Computed values

When tetragonal BeAg2PbO4 in I-4 is calculated with MACE-MPA-0 (machine-learned potential), the second-order elastic constant C44 is 18.67 GPa, the Poisson's ratio (Voigt–Reuss–Hill average) is 0.401, the aggregate compressional wave velocity VP is 3.845 km s⁻¹, the polycrystalline transverse sound velocity is 1.561 km s⁻¹ and the θD^el is 217.7 K.
We ran PET-OMat-S (machine-learned potential) on tetragonal Y4Pt3Pd in P4/mmm and found that its second-order elastic constant C44 is 34.52 GPa, its Poisson's ratio (Voigt–Reuss–Hill average) is 0.341, its aggregate compressional wave velocity VP is 3.893 km s⁻¹, its polycrystalline transverse sound velocity is 1.911 km s⁻¹ and its θD^el is 229.9 K.
When trigonal YMgRh2Ge2 in P-3m1 is calculated with PET-OMat-S (machine-learned potential), the second-order elastic constant C44 is 53.51 GPa, the Poisson's ratio (Voigt–Reuss–Hill average) is 0.282, the aggregate compressional wave velocity VP is 5.009 km s⁻¹, the polycrystalline transverse sound velocity is 2.760 km s⁻¹ and the θD^el is 351.1 K.
When tetragonal Fe4Al3Si in P4/mmm is calculated with PET-OMat-S (machine-learned potential), the second-order elastic constant C44 is 134.6 GPa, the Poisson's ratio (Voigt–Reuss–Hill average) is 0.268, the aggregate compressional wave velocity VP is 7.189 km s⁻¹, the polycrystalline transverse sound velocity is 4.050 km s⁻¹ and the θD^el is 594.5 K.
We ran PET-MAD-S 1.6 (machine-learned potential) on tetragonal W2RuPt in P4/mmm and found that its second-order elastic constant C44 is 155.5 GPa, its Poisson's ratio (Voigt–Reuss–Hill average) is 0.282, its aggregate compressional wave velocity VP is 5.192 km s⁻¹, its polycrystalline transverse sound velocity is 2.859 km s⁻¹ and its θD^el is 385.1 K.
We ran SevenNet-0 (machine-learned potential) on tetragonal LaRu2AsP in I4mm and found that its second-order elastic constant C44 is 5.03 GPa, its Poisson's ratio (Voigt–Reuss–Hill average) is 0.422, its aggregate compressional wave velocity VP is 4.041 km s⁻¹, its polycrystalline transverse sound velocity is 1.487 km s⁻¹ and its θD^el is 189.3 K.
We ran SevenNet-0+D3(BJ) (machine-learned potential) on rhombohedral La3Au3BiSbPH3 in R3 and found that its second-order elastic constant C44 is 24.87 GPa, its maximum zone-centre vibrational frequency of the computational cell is 1186 1/cm, its energy of mixing ΔE_mix (reference states: La3Au3Bi2SbH3 and La3Au3SbP2H3, both in space group R3) is -2.994 meV/atom, its Poisson's ratio (Voigt–Reuss–Hill average) is 0.400, its aggregate compressional wave velocity VP is 3.044 km s⁻¹ and its polycrystalline transverse sound velocity is 1.241 km s⁻¹.
We ran MACE-MPA-0 (machine-learned potential) on SrScPd2Al in I-4m2 and found that its second-order elastic constant C44 is 25.92 GPa, its Poisson's ratio (Voigt–Reuss–Hill average) is 0.315, its aggregate compressional wave velocity VP is 4.010 km s⁻¹, its polycrystalline transverse sound velocity is 2.084 km s⁻¹ and its θD^el is 247.6 K.
We ran SevenNet-l3i5 (machine-learned potential) on Ga3Al2N2P3 in R3m and found that its second-order elastic constant C44 is 31.77 GPa, its Poisson's ratio (Voigt–Reuss–Hill average) is 0.326, its empirically predicted hardness HV is 5.118 GPa, its aggregate compressional wave velocity VP is 5.909 km s⁻¹, its polycrystalline transverse sound velocity is 3.002 km s⁻¹ and its θD^el is 389.9 K.
When ZrVSn in P4/nmm is calculated with PET-MAD-S 1.6 (machine-learned potential), the second-order elastic constant C44 is 60.61 GPa and the Poisson's ratio (Voigt–Reuss–Hill average) is 0.352.
We ran PBEsol on CdZn3Se2Te2 in R3m and found that its second-order elastic constant C44 is 18.52 GPa, its Poisson's ratio (Voigt–Reuss–Hill average) is 0.321, its aggregate compressional wave velocity VP is 3.766 km s⁻¹, its polycrystalline transverse sound velocity is 1.934 km s⁻¹ and its θD^el is 216.2 K.
When cubic BaSrAuSb in F-43m is calculated with r2SCAN, the second-order elastic constant C44 is 14.40 GPa, the Poisson's ratio (Voigt–Reuss–Hill average) is 0.279, the aggregate compressional wave velocity VP is 3.040 km s⁻¹, the polycrystalline transverse sound velocity is 1.682 km s⁻¹ and the θD^el is 173.9 K.
We ran SevenNet-0 (machine-learned potential) on CdHg6S7 in R3m and found that its second-order elastic constant C44 is 6.90 GPa, its Poisson's ratio (Voigt–Reuss–Hill average) is 0.412, its aggregate compressional wave velocity VP is 2.901 km s⁻¹, its polycrystalline transverse sound velocity is 1.121 km s⁻¹ and its θD^el is 126.2 K.
We ran MACE-MPA-0 (machine-learned potential) on tetragonal BaAgAu2Zn in I-4m2 and found that its second-order elastic constant C44 is 14.45 GPa, its Poisson's ratio (Voigt–Reuss–Hill average) is 0.388, its aggregate compressional wave velocity VP is 2.698 km s⁻¹, its polycrystalline transverse sound velocity is 1.154 km s⁻¹ and its θD^el is 133.6 K.
We ran MACE-MPA-0 (machine-learned potential) on Y2PtNi in P4/mmm and found that its second-order elastic constant C44 is 26.23 GPa, its Poisson's ratio (Voigt–Reuss–Hill average) is 0.352, its aggregate compressional wave velocity VP is 3.846 km s⁻¹, its polycrystalline transverse sound velocity is 1.839 km s⁻¹ and its θD^el is 224.6 K.
We ran PET-OMAD-S (machine-learned potential) on Be4CdTe5 in I-4m2 and found that its second-order elastic constant C44 is 37.80 GPa, its Poisson's ratio (Voigt–Reuss–Hill average) is 0.265, its aggregate compressional wave velocity VP is 4.207 km s⁻¹, its polycrystalline transverse sound velocity is 2.381 km s⁻¹ and its θD^el is 272.3 K.
When rhombohedral lithium indate in R-3m is calculated with MACE-MPA-0 (machine-learned potential), the second-order elastic constant C44 is 29.49 GPa, the Poisson's ratio (Voigt–Reuss–Hill average) is 0.302, the aggregate compressional wave velocity VP is 5.172 km s⁻¹, the polycrystalline transverse sound velocity is 2.752 km s⁻¹ and the θD^el is 407.9 K.
When Mg3Au4Zn in P4/mmm is calculated with PET-MAD-S 1.6 (machine-learned potential), the second-order elastic constant C44 is 48.96 GPa, the Poisson's ratio (Voigt–Reuss–Hill average) is 0.352, the aggregate compressional wave velocity VP is 3.212 km s⁻¹, the polycrystalline transverse sound velocity is 1.535 km s⁻¹ and the θD^el is 199.4 K.
We ran MACE-MPA-0 (machine-learned potential) on tetragonal CaPtLi2 in P4/mmm and found that its second-order elastic constant C44 is 16.17 GPa, its Poisson's ratio (Voigt–Reuss–Hill average) is 0.273, its aggregate compressional wave velocity VP is 3.502 km s⁻¹, its polycrystalline transverse sound velocity is 1.957 km s⁻¹ and its θD^el is 240.5 K.
We ran SevenNet-l3i5 (machine-learned potential) on tetragonal Sr5LaMg2Ag4 in I4/mmm and found that its second-order elastic constant C44 is 15.33 GPa, its Poisson's ratio (Voigt–Reuss–Hill average) is 0.296, its aggregate compressional wave velocity VP is 3.186 km s⁻¹, its polycrystalline transverse sound velocity is 1.714 km s⁻¹ and its θD^el is 178.7 K.
When rhombohedral BeZn4S4Te in R3m is calculated with PET-MAD-S 1.6 (machine-learned potential), the second-order elastic constant C44 is 29.96 GPa, the Poisson's ratio (Voigt–Reuss–Hill average) is 0.294, the aggregate compressional wave velocity VP is 5.167 km s⁻¹, the polycrystalline transverse sound velocity is 2.792 km s⁻¹ and the θD^el is 340.7 K.
When tetragonal MoMn2Pt in P4/mmm is calculated with PET-OMat-S (machine-learned potential), the second-order elastic constant C44 is 142.0 GPa, the Poisson's ratio (Voigt–Reuss–Hill average) is 0.167, the aggregate compressional wave velocity VP is 4.415 km s⁻¹, the polycrystalline transverse sound velocity is 2.792 km s⁻¹ and the θD^el is 381.3 K.
When tetragonal TaVPd2 in P4mm is calculated with PET-MAD-S 1.6 (machine-learned potential), the second-order elastic constant C44 is 93.73 GPa and the Poisson's ratio (Voigt–Reuss–Hill average) is 0.368.
When trigonal SrMg2H6 in P-31m is calculated with PET-MAD-S 1.6 (machine-learned potential), the second-order elastic constant C44 is 26.18 GPa, the Poisson's ratio (Voigt–Reuss–Hill average) is 0.270, the aggregate compressional wave velocity VP is 5.811 km s⁻¹, the polycrystalline transverse sound velocity is 3.262 km s⁻¹ and the θD^el is 460.1 K.